Simulation summary

1. a-In$_{2}$O$_{3}$, O atom (neighbours In at 2.08 Å (which has 5 O), In at 2.13 Å (5 O), In at 2.38 Å (6 O), In at 2.64 Å (6 O); 3.89 Å from the defect) at an O vacancy (charge 0; the missing O was bonded to 4 In; nearest metals In at 1.8 Å, In at 2.2 Å, In at 2.9 Å, In at 3.0 Å and In at 3.1 Å): HSE06 on r2SCAN geometries (remark: such values missed their lab check; a learned potential made the glass; it may ionize in a larger cell; includes a lasting rearrangement of the glass; the sign means little, as η is near 1) oxygen-17 quadrupolar coupling C_Q -4.48 MHz, electric field gradient asymmetry parameter 0.89
2. Al–Cl bond scission of AlCl* to Al* + Cl* over Cu(111): harmonic transition-state theory on rev-vdW-DF2 (remark: this method missed its lab check on barriers) log10 of the rate constant of the forward reaction in s⁻¹ at 200 °C 2.7, log10 of the rate constant of the forward reaction in s⁻¹ at 300 °C 4.4, log10 of the rate constant of the forward reaction in s⁻¹ at 400 °C 5.7, log10 of the backward rate constant in site⁻¹ s⁻¹ at 300 °C and unit coverages 12.3, log10 of the reactive sticking probability at 300 °C 0.0
3. interstitial H in amorphous In-Ga-Zn oxide (In:Ga:Zn = 1:2:1), 171-atom sample no. 8, Fermi level at the conduction band minimum, against ½H2: HISS (remark: a learned potential made the glass; the activation energy is too high, to judge by measurements; the highest saddle's energy is only estimated) E$_{form}$,min + E$_{mig}$ (long-range), charge +1 0.99 eV
4. rutile SnO2 (P42/mnm), P on O's site: r2SCAN with HSE06 band edges (remark: a charge may not be stable; an unsure finite-size correction; the host's gap may be too narrow; this method missed its lab check) charge-state transition level (5+/3+) referenced to the VBM 2.04 eV, charge-state transition level (5+/3+) under the CBM 0.81 eV, charge-state transition level (3+/+) referenced to the VBM 2.47 eV, charge-state transition level (3+/+) under the CBM 0.38 eV
5. orthorhombic ScSi (Cmcm), Vac$_{Sc}$: RPBE + defect scattering theory (remark: not checked against measurements) orientationally averaged specific residual resistivity (dilute limit) 40.9 μΩ cm per at.%
6. gaseous WCl(OH), name: chloro(hydroxo)tungsten: binary-encounter-Bethe (BEB) theory on Hartree-Fock orbitals with an ωB97M-V threshold (remark: not checked against measurements; Hartree-Fock's electronic state may differ from DFT's; a ground state's spin is unsure) ionization rate constant K$_{iz}$ for Maxwellian electrons at T$_{e}$ = 2 eV 5.2e-16 m³/s, ionization rate constant K$_{iz}$ for Maxwellian electrons at T$_{e}$ = 3 eV 3.2e-15 m³/s, ionization rate constant K$_{iz}$ for Maxwellian electrons at T$_{e}$ = 5 eV 1.7e-14 m³/s, ionization rate constant K$_{iz}$ for Maxwellian electrons at T$_{e}$ = 10 eV 7.7e-14 m³/s
7. dissociative electron ionisation of an isolated CoH(CO)$_{2}$ molecule giving neutral Co(CO)$_{2}$, H⁺ and 2 outgoing electrons: ωB97M-V//ωB97X-D3(BJ) (remark: not checked against measurements; the double hybrid and the other functionals disagree) 0 K thermochemical threshold energy 15.70 eV
8. 4H-SiC(11$\bar{2}$0) with all other sites capped by H, reaction PH3(g) → PH2* + H* (dissociative adsorption; PH2 goes to the Si atom and H to the C atom) at two bonded surface atoms (bare Si and bare C), surface supercell of 1.07 nm²: r2SCAN+rVV10 net charge of the reacting C atom from Bader analysis of the transition state -2.68 e, net charge of the reacting Si atom from Bader analysis of the transition state 2.79 e, net charge of the reacting P atom from Bader analysis of the transition state 0.85 e, net charge of the reacting H atom from Bader analysis of the transition state 0.06 e